DFT results

Compound  Symmetry  System  Method  Result
MoZn₃  Pm3̄m  -  r²SCAN  volume 14 Å3/atom
MgZnSi₂P₄  I4̄  -  r2SCANh  ε(0) 10
Fe₆Si₂B  P6̄2m  gap: HSE06  r2SCAN, with independent particles  layer thickness d (OD = 3, λ = 193 nm) 51 nm; Re(ñ) of the film at 193 nm 2.11; extinction coefficient κ of the film at a wavelength of 193 nm 2.07
InP₃O₉  Cc  (010) face  r²SCAN  ionisation energy 7.7 eV